[HSEsol] triclinic C10H14N4NiO10 (P-1), P = 6 GPa: magnetic moment per atom = 0.05 μB/atom
[DFT (r2SCAN)] trigonal V2Ru (P-3m1): K0 = 254 GPa